| formula | symmetry | system | method | density of states within about 0.4 eV of the Fermi energy [states/eV per atom] |
|---|---|---|---|---|
| Cr3Si-type Nb3Pt | - | - | TASK | 1.026 |
| VMoGe4 | Cmme, #67 | SL with (m, n) = (2, 2) | LDA | 0.366 |